Computed values

Compound; Method; Remark; Result
interface between a-Ta₀.₉Sc₀.₁O₂.₄ and GaN; r2SCAN with hybrid band edges; "a learned potential made the glass; this method failed a lab check: barrier for electrons"; conduction-band offset ΔE_c (barrier for electrons) 1.258 eV
GdSi2 on Si(110), with segregated Al; r2SCAN with HSE06 band edges; "this method failed its lab check; 4f levels left out"; "electron barrier height 0.59 eV; hole barrier height 0.52 eV"
PrMg₂ (100) [Fd3̄m]/InPS₄ (100) [I4̄] contact; r2SCAN+rVV10 with HSE06 band edges; "this method failed a lab check: a barrier's change between two metals on one substrate; 4f levels left out"; "electron barrier height 1.14 eV; hole barrier height 2.32 eV"
CrB₄ (101) [Pnnm]/LaCuO₂ (011̄2) [R3̄m] contact; r2SCAN+rVV10 with HSE06 band edges; this method failed a lab check: a barrier's change between two metals on one substrate; "electron barrier height 1.47 eV; hole barrier height 2.34 eV"
TaB on α-Ga2O3(11-20); r2SCAN with HSE06 band edges; this method failed its lab check; "electron barrier height 0.15 eV; hole barrier height 4.47 eV"
FePt (001) [P4/mmm]/YOF (0001) [R3̄m] contact; r2SCAN+rVV10 with HSE06 band edges; this method failed a lab check: a barrier's change between two metals on one substrate; "electron barrier height 2.49 eV; hole barrier height 4.17 eV"
scheelite-structured LiYF₄ (112) covered by Nb (110); r2SCAN+rVV10 with HSE06 band edges; -; electron barrier height 3.52 eV
Zr₃Ge (110) [P4₂/n]/BaTiO₃ (112̄0) [R3m] contact; r2SCAN+rVV10 with HSE06 band edges; this method failed a lab check: a barrier's change between two metals on one substrate; "electron barrier height 0.23 eV; hole barrier height 3.44 eV"
FePd (101) [P4/mmm]/TaBO₄ (110) [I4₁/amd] contact; r2SCAN+rVV10 with HSE06 band edges; this method failed a lab check: a barrier's change between two metals on one substrate; "electron barrier height 1.14 eV; hole barrier height 4.15 eV"
RuO2 on β-Ga2O3(100); r2SCAN with HSE06 band edges; this method failed its lab check; "electron barrier height 1.38 eV; hole barrier height 2.81 eV"
Ir₄Si₅ (001) [P2₁/m]/Cu₂CdSiTe₄ (001) [I4̄2m] contact; r2SCAN+rVV10 with HSE06 band edges; this method failed a lab check: a barrier's change between two metals on one substrate; "electron barrier height 0.29 eV; hole barrier height 0.85 eV"
Sn (110) [I4₁/amd]/GeSe (100) [Pnma] contact; r2SCAN+rVV10 with HSE06 band edges; this method failed a lab check: a barrier's change between two metals on one substrate; "electron barrier height 0.77 eV; hole barrier height 0.56 eV"
ZrMo₂/Ga₂AsP (001); r2SCAN with HSE06 band edges; this method failed its lab check; "electron barrier height 0.99 eV; hole barrier height 0.81 eV"
LuSi/Si (111), with interfacial Ge; r2SCAN with HSE06 band edges; this method failed its lab check; "electron barrier height 0.41 eV; hole barrier height 0.70 eV"
Sc₃InN (110) [Pm3̄m]/Sc₂S₃ (001) [Fddd] contact; r2SCAN+rVV10 with HSE06 band edges; this method failed a lab check: a barrier's change between two metals on one substrate; "electron barrier height 0.22 eV; hole barrier height 1.71 eV"
Nb₃Ge/Si (001); r2SCAN with HSE06 band edges; -; "electron barrier height 0.26 eV; hole barrier height 0.86 eV"